{"formula": "Cs2SrCdAs2", "sg": "P-4m2", "case": "Ra substituting for Cs, 1 in 8", "xc": "HSE", "calculated width of the largest electronic gap close to EF [eV]": 0.890, "calculated HOMO-LUMO gap [eV]": 0.000}